Simulation summary

Formula  Case  Theory  avg. Zn bond length, mid-domain [Å]  avg. Be bond length, mid-domain [Å]  Mean Zn bond length at the domain wall [Å]  Mean Be bond length at the domain wall [Å]
the 180° domain wall on (11-20) in wurtzite Zn0.833Be0.167O  the armchair inversion boundary, one random arrangement of 240 sites  r2SCAN+rVV10  1.961  1.701  1.959  1.698